r2SCAN run on trigonal Au2Al3 [P-3m1] finished: formation energy = -0.36 eV per atom
r2SCAN run on rhombohedral ZrTa3C4 [R-3m] finished: formation energy = -0.77 eV per atom
r²SCAN+rVV10 run on monoclinic HgSnS3 [P2_1/m] finished: formation energy = -0.37 eV per atom
r²SCAN+rVV10 run on monoclinic InZr2S4 [P2/m] finished: formation energy = -1.51 eV per atom
r2SCAN run on LiMg6Rh [I4/mmm] finished: formation energy = -0.20 eV per atom
r²SCAN+U run on Cs2TlFeF6 [Fm-3m] finished: formation energy = -2.73 eV per atom
r²SCAN+rVV10 run on hexagonal KTbO2 [P6_3/mmc] finished: formation energy = -3.07 eV per atom
r2SCAN run on monoclinic LaTa2O6 [C2/m] finished: formation energy = -3.24 eV per atom
r²SCAN+rVV10 run on orthorhombic MgHg2S3 [Imm2] finished: formation energy = -0.67 eV per atom
r2SCAN run on monoclinic Ta2Se [C2/m] finished: formation energy = -0.48 eV per atom
r2SCAN run on tetragonal SnGeSi2 [I-42d] finished: formation energy = 0.10 eV per atom
HSE06 run on tetragonal BaCaTi2O6 [P4/mmm] finished: formation energy = -3.21 eV per atom
r2SCAN run on monoclinic indium digermanate, NM calculation finished: formation energy = -1.82 eV per atom
r²SCAN+rVV10 run on tetragonal InSn2Br5 [I4/mcm] finished: formation energy = -0.81 eV per atom
r2SCAN run on monoclinic Zr2TaTe6 [C2/m] finished: formation energy = -0.82 eV per atom
r2SCAN run on ErTl [Pm-3m] finished: formation energy = -0.41 eV per atom
r2SCAN run on orthorhombic Ti3Nb2B6 [Cmmm] finished: formation energy = -0.95 eV per atom
HSE06 run on orthorhombic Mn2VO5 [Pnma] finished: formation energy = -2.17 eV per atom
r2SCAN run on tetragonal Cu2HgIn2 [P4/mbm] finished: formation energy = 0.09 eV per atom
r2SCAN run on cubic Zr6Cu16Al7 [Fm-3m] finished: formation energy = -0.39 eV per atom
HSE06+D3 run on orthorhombic beryllium dihydroxide (Be(OH)2) [P2_12_12_1] finished: formation energy = -1.79 eV per atom [measured: formation enthalpy -902.5 kJ/mol (298 K)]
r²SCAN+rVV10 run on monoclinic Hg4CdAs2I4 [P2_1] finished: formation energy = -0.32 eV per atom
r²SCANh run on orthorhombic La3BiO7 [Cmcm] finished: formation energy = -2.94 eV per atom
r2SCAN run on monoclinic CaSb3O7 [Pc], NM calculation finished: formation energy = -1.74 eV per atom